Calculated properties

* bare rutile TiO2(110), C atom (in C6H14N; bonded to 3 H and C; one of 4 alike) of the adsorbed product of the step SiH3(NiPr2) → SiH3* + NiPr2*, coverage 0.87 per nm²: HSE06 ΔSCF on r²SCAN+rVV10 geometries (remark: its lab check passed, but had no case like this; the product may have lower forms) EB(C 1s) (adsorbate-free surface E_vac = 0, calibrated to one experimental line) 289.99 eV
* bare Ta(110), C atom (in C5H12AlO; bonded to H, O and 2 C) of reacted AlMe2(OiPr) (split into C5H12AlO (on Ta) and H (on Ta)), coverage 0.81 per nm²: PBEsol ΔSCF on r²SCAN+rVV10 geometries (remark: its lab check passed, but had no case like this; other products may be lower) binding energy of the C 1s photoemission line (zero at the Fermi level, calibrated using one measured line) 286.69 eV
* ZrO2(001) (monoclinic, hydroxylated, bridging OH at 7.5 nm⁻²), C atom (in C7H12HfNO; bonded to 3 H and N; one of 2 alike) of the adsorbed product of the step O-Hf(C5H5)(NMe2)2* + H2O → O-Hf(C5H5)(NMe2)(OH)* + HNMe2 (earlier: HfCp(NMe2)3 binds at O-H and loses NMe2 as HNMe2), surface concentration Γ = 0.93 nm⁻²: PBEsol ΔSCF on r²SCAN+rVV10 geometries (remark: its lab check passed, but had no case like this; the product may have lower forms) EB(C 1s) (adsorbate-free surface E_vac = 0, calibrated to one experimental line) 290.23 eV
* HfO2(-111) (monoclinic, hydroxylated, 2.3 terminal OH + 2.3 bridging OH + 2.3 H2O per nm²), C atom (in C2H5Zn; bonded to 2 H, C and Zn) of the adsorbed product of the step O-H* + ZnEt2 → O-ZnEt* + C2H6, surface concentration Γ = 0.76 nm⁻²: PBEsol ΔSCF on r²SCAN+rVV10 geometries (remark: its lab check passed, but had no case like this; the product may have lower forms) EB(C 1s) (adsorbate-free surface E_vac = 0, calibrated to one experimental line) 288.66 eV
* unpassivated germanium (100) in the p(2×2) tilted-dimer structure, C atom (bonded to H and 2 C, and to Ge of the surface) of intact adsorbed pyrrole, surface concentration Γ = 0.78 nm⁻²: r²SCAN ΔSCF on r²SCAN+rVV10 geometries EB(C 1s) (adsorbate-free surface E_vac = 0, calibrated to one experimental line) 289.83 eV
* (0001) surface of β-Si3N4 with NH2 and NH coverages of 6.0 and 6.0 nm⁻², C atom (in a molecule with no bond to the surface; bonded to O and 2 C; one of 2 alike) of intact adsorbed 2,2,6,6-tetramethyl-3,5-heptanedione (enol), surface concentration Γ = 0.67 nm⁻²: HSE06 ΔSCF on r²SCAN+rVV10 geometries (remark: its lab check passed, but had no case like this; less sure, as electrons probably drifted into a level that the hole pulls down) EB(C 1s) (adsorbate-free surface E_vac = 0, calibrated to one experimental line) 291.81 eV
* pristine iridium (111) substrate, C atom (in C6H18N3Ti; bonded to 3 H and N; one of 6 alike) of the adsorbed product of the step Ti(NMe2)4 → Ti(NMe2)3* + NMe2*, surface concentration Γ = 0.98 nm⁻²: RPBE ΔSCF on r²SCAN+rVV10 geometries (remark: its lab check passed, but had no case like this; the product may have lower forms) binding energy of the C 1s photoemission line (zero at the Fermi level, calibrated using one measured line) 285.27 eV
* α-cristobalite SiO2 (101) with a trimethylsiloxy grafting density of 2.4 nm⁻² and a surface OH density of 2.4 nm⁻², C atom (in a molecule with no bond to the surface; bonded to 2 C and Si) of intact adsorbed SiPh(OMe)3, surface concentration Γ = 0.61 nm⁻²: HSE06 ΔSCF on r²SCAN+rVV10 geometries (remark: its lab check passed, but had no case like this; one of several forms of this termination) EB(C 1s) (adsorbate-free surface E_vac = 0, calibrated to one experimental line) 289.46 eV
* pristine Si0.5Ge0.5(100) with buckled dimers in a p(2×2) arrangement, C atom (in CH3In; bonded to 3 H and In) of reacted InMe3 (split into CH3In (on Ge and Si), CH3 (on Ge) and CH3 (on Si)), surface concentration Γ = 0.82 nm⁻²: PBEsol ΔSCF on r²SCAN+rVV10 geometries (remark: its lab check passed, but had no case like this; one random arrangement of the alloy; other products may be lower) EB(C 1s) (adsorbate-free surface E_vac = 0, calibrated to one experimental line) 288.50 eV
* hydroxylated wurtzite ZnO(10-10), with 3.0 terminal OH, 3.0 bridging OH and 3.0 H2O per nm², C atom (in C9H24HfN3; bonded to 2 H, N and C; one of 3 alike) of the adsorbed product of the step O-H* + Hf(NEtMe)4 → O-Hf(NEtMe)3* + HNEtMe, coverage 0.75 per nm²: r²SCAN ΔSCF on r²SCAN+rVV10 geometries (remark: its lab check passed, but had no case like this; the product may have lower forms) EB(C 1s) (adsorbate-free surface E_vac = 0, calibrated to one experimental line) 290.07 eV
* a-InGaZnO4 (6.9 OH/nm²), C atom (bonded to 3 H and C) of intact adsorbed Pt(MeCp)Me3, surface concentration Γ = 0.86 nm⁻²: r²SCAN ΔSCF on r²SCAN+rVV10 geometries (remark: its lab check passed, but had no case like this; one small patch, and a learned potential made the glass; the surface is metastable, as it has a lower form; partly dissociated, with a bond stretched by over 18%; a bond of the surface opens) EB(C 1s) (adsorbate-free surface E_vac = 0, calibrated to one experimental line) 289.71 eV
* pristine molybdenum (110) substrate, C atom (bonded to N and 3 C; one of 2 alike) of intact adsorbed SiH2(NHtBu)2, surface concentration Γ = 0.65 nm⁻²: RPBE ΔSCF on r²SCAN+rVV10 geometries (remark: its lab check passed, but had no case like this; at best metastable, as a reacted form is lower) binding energy of the C 1s photoemission line (zero at the Fermi level, calibrated using one measured line) 286.47 eV
* bare MgO(100), C atom (in C4F5; bonded to C and F, and to O of the surface) of reacted hexafluorobutadiene (split into C4F5 (on Mg and O) and F (on Mg)), coverage 0.71 per nm²: PBEsol ΔSCF on r²SCAN+rVV10 geometries (remark: its lab check passed, but had no case like this; other products may be lower) EB(C 1s) (adsorbate-free surface E_vac = 0, calibrated to one experimental line) 292.95 eV
* bare β-Ga2O3(010), C atom (bonded to H and 2 C; one of 3 alike) of intact adsorbed pyridine, coverage 0.73 per nm²: r²SCAN ΔSCF on r²SCAN+rVV10 geometries (remark: its lab check passed, but had no case like this; the surface is metastable, as it has a lower form) EB(C 1s) (adsorbate-free surface E_vac = 0, calibrated to one experimental line) 291.53 eV
* clean TiN(100), C atom (in C6H14N; bonded to 3 H and C; one of 4 alike) of the adsorbed product of the step SiH3* → SiH2* + H* (earlier: SiH3(NiPr2) dissociates at its bond to NiPr2), surface concentration Γ = 0.86 nm⁻²: PBEsol ΔSCF on r²SCAN+rVV10 geometries (remark: its lab check passed, but had no case like this; the product may have lower forms; the hole is probably overscreened in this small cell) binding energy of the C 1s photoemission line (zero at the Fermi level, calibrated using one measured line) 285.38 eV
* clean C54-TiSi2(001), C atom (bonded to 3 H and C, and to Ti of the surface) of intact adsorbed SiH3(NiPr2), surface concentration Γ = 0.64 nm⁻²: PBEsol ΔSCF on r²SCAN+rVV10 geometries (remark: its lab check passed, but had no case like this; the thin slab distorts; the surface is metastable, as it has a lower form; a bond of the surface opens) binding energy of the C 1s photoemission line (zero at the Fermi level, calibrated using one measured line) 285.02 eV
* pristine ruthenium (0001) substrate, C atom (bonded to H and 2 C, and to Ru of the surface; C-C 1.44 to 1.46 Å, C-surface Ru 2.24 Å) of intact adsorbed Ru(acac)3, surface concentration Γ = 0.63 nm⁻²: r²SCAN ΔSCF on r²SCAN+rVV10 geometries (remark: its lab check passed, but had no case like this; partly dissociated, with a bond stretched by over 18%) binding energy of the C 1s photoemission line (zero at the Fermi level, calibrated using one measured line) 284.24 eV
* clean a-Al2O3 slab, C atom (in CH3; bonded to 3 H, and to Al of the surface) of reacted SiMe3(NMe2) (split into C4H12NSi (on Al and O) and CH3 (on Al)), surface concentration Γ = 0.90 nm⁻²: r²SCAN ΔSCF on r²SCAN+rVV10 geometries (remark: its lab check passed, but had no case like this; one small patch, and a learned potential made the glass; other products may be lower) EB(C 1s) (adsorbate-free surface E_vac = 0, calibrated to one experimental line) 289.01 eV
* Si(100)-(2×1), with one H on each dimer atom, C atom (in C7H9Mn; bonded to H, 2 C and Mn; one of 4 alike) of the adsorbed product of the step Si-H* + Mn(EtCp)2 → Si-Mn(EtCp)* + EtCpH, coverage 0.85 per nm²: PBEsol ΔSCF on r²SCAN+rVV10 geometries (remark: its lab check passed, but had no case like this; the product may have lower forms) EB(C 1s) (adsorbate-free surface E_vac = 0, calibrated to one experimental line) 289.51 eV
* bare zinc-blende ZnS(110), C atom (bonded to 3 H and N; one of 2 alike) of intact adsorbed SiMe3(NMe2), coverage 0.82 per nm²: r²SCAN ΔSCF on r²SCAN+rVV10 geometries (remark: its lab check passed, but had no case like this) EB(C 1s) (adsorbate-free surface E_vac = 0, calibrated to one experimental line) 290.94 eV